Simulation summary

* La2PH2I (space group P-3m1): r2SCAN electron eff. mass (ab plane) 0.74 m_0, m_e*[001] 0.34 m_0
* K2ZnSiSe4 (space group Fddd, No. 70): r2SCAN+rVV10 m_e* along a 0.45 m_0, conduction-band effective mass along b 0.82 m_0, m_e*[001] 0.89 m_0